DFT results

Al3Ga3P2As4 in #31, 2 + 2 superlattice / DFT (PBE) / average electron effective mass 0.09 m_0
MnS2 (manganese disulfide), 2D form, two layers, turned 180°, S over Mn / PBE+D3(BJ) / magnetization M 0.96 Bohr magnetons per atom
WSTe, 2D form, two layers, turned 180°, S over Te / HSE06@PBE (remark: doubtful) / electron affinity χ 2.74 eV
InTe, sheet, two layers, parallel, Te over In / DFT-LDA (remark: doubtful) / electron affinity χ 4.19 eV
Cs2Cd2Br3Cl3 in #166, 1 + 1 superlattice / DFT (PBEsol) / bulk elastic modulus 32 GPa
InGaP2 in #29, 2 + 2 superlattice / DFT (PBE) / direction-averaged hole mass m_h (harmonic mean) 0.186 m_0
Fe2Co2PdPtNi2 in #160, 1 + 1 superlattice / DFT (PBE) / magnetization M 1.39 Bohr magnetons per atom
VTaO4 in #119 / DFT (PBEsol) / magnetization M 0.32 Bohr magnetons per atom